First-principles data

Formula; Symmetry; Case; Theory; Remark; Substitution energy [eV]
MgCd2STe2; Cm; Se substituting for Te (next to 2 Cd and 2 Mg), 1 in 12; r²SCAN; -; -0.58
monocalcium aluminate; P2_1/m; Na replacing Ca (Na_{Ca}), site fraction 1/4; GGA-PBEsol; -; 4.86
C1 Hf2 N1; I4_1/amd; P replacing N (P_{N}), site fraction 1/8; r²SCAN; doubtful; 3.21
Ba3 Cs2 Cu2 S10 Sb2; P-1; Br replacing S (Br_{S}) (site 1 of 5), site fraction 1/20; GGA-PBEsol; -; 0.14
HfZr2TiN4; P4mm; Mo substituting for Zr (site 1 of 2), 1 in 8; HSE06; -; 3.06
ZrCo4Au; F-43m; Al substituting for Co, 1 in 16; PET-OMat-S (machine-learned potential); -; -0.89
Hg7 S1 Te6; I-4m2; vanadium replacing Hg (site 4 of 4), site fraction 1/14; r²SCAN; -; 0.03
Ag2 Al1 Te3; Cc; Cl replacing Te (Cl_{Te}) (site 3 of 3), site fraction 1/18; HSE06; doubtful: it includes the strain energy of another functional's geometry; -1.62